Computed values

1. Br6CdCrK in P312, (0001) biaxial strain, ε = +1%: PBEsol+DMFT largest long-lived d-shell local moment in the paramagnetic state 3.165 μB, largest instantaneous d-shell magnetic moment 3.334 μB
2. CuGe2MnSr in I-4m2, +2% [001] uniaxial strain: PBEsol+DMFT largest long-lived d-shell local moment in the paramagnetic state 3.138 μB, largest instantaneous d-shell magnetic moment 3.370 μB
3. AlCoCuRu in P4mm: PBEsol+DMFT largest long-lived d-shell local moment in the paramagnetic state 0.516 μB, largest instantaneous d-shell magnetic moment 1.497 μB, quasiparticle mass renormalisation 1.600
4. delafossite CoO2Pd in R-3m, under +1.2% shear between [1-100] and [0001]: PBEsol+DMFT largest long-lived d-shell local moment in the paramagnetic state 0.076 μB, largest instantaneous d-shell magnetic moment 1.038 μB, quasiparticle mass renormalisation 1.233
5. CaCuO2 in Cmmm, +1% [001] uniaxial strain: PBEsol+DMFT largest long-lived d-shell local moment in the paramagnetic state 0.779 μB, largest instantaneous d-shell magnetic moment 0.915 μB
6. Cl2NiOPt in C2/c: PBEsol+DMFT largest long-lived d-shell local moment in the paramagnetic state 1.841 μB, largest instantaneous d-shell magnetic moment 1.885 μB
7. barium iron tantalate in P4/mmm, (001) biaxial strain, ε = +1.6%: PBEsol+DMFT (remark: not the ground state) largest long-lived d-shell local moment in the paramagnetic state 4.666 μB, largest instantaneous d-shell magnetic moment 4.698 μB
8. Al5CoIr4 in P4/mmm: PBEsol+DMFT largest long-lived d-shell local moment in the paramagnetic state 0.278 μB, largest instantaneous d-shell magnetic moment 1.352 μB, quasiparticle mass renormalisation 1.349
9. Fe6InSi in P-6m2: PBEsol+DMFT largest long-lived d-shell local moment in the paramagnetic state 1.530 μB, largest instantaneous d-shell magnetic moment 2.202 μB, quasiparticle mass renormalisation 3.883
10. K2Li2MoO4 in C2/m: PBEsol+DMFT largest long-lived d-shell local moment in the paramagnetic state 1.806 μB, largest instantaneous d-shell magnetic moment 2.166 μB
11. pyrochlore O7V2Y2, 3 GPa: PBEsol+DMFT largest long-lived d-shell local moment in the paramagnetic state 0.983 μB, largest instantaneous d-shell magnetic moment 1.521 μB
12. NaRuS2 in P-3m1: PBEsol+DMFT largest long-lived d-shell local moment in the paramagnetic state 0.492 μB, largest instantaneous d-shell magnetic moment 1.478 μB, quasiparticle mass renormalisation 1.520
13. Ba2NiCuAs2 in P-6m2, on the lattice of Sr2NiCuAs2: PBEsol+DMFT largest long-lived d-shell local moment in the paramagnetic state 0.180 μB, largest instantaneous d-shell magnetic moment 0.944 μB, quasiparticle mass renormalisation 1.383
14. FePtRhV in Pmmm, 12 GPa: PBEsol+DMFT largest long-lived d-shell local moment in the paramagnetic state 0.916 μB, largest instantaneous d-shell magnetic moment 2.038 μB, quasiparticle mass renormalisation 1.783
15. CoPd2PtTe6 in R-3, 1.5 GPa: PBEsol+DMFT largest long-lived d-shell local moment in the paramagnetic state 0.177 μB, largest instantaneous d-shell magnetic moment 1.360 μB, quasiparticle mass renormalisation 1.117
16. AlFeIrNi in Pmmm: PBEsol+DMFT largest long-lived d-shell local moment in the paramagnetic state 2.432 μB, largest instantaneous d-shell magnetic moment 2.671 μB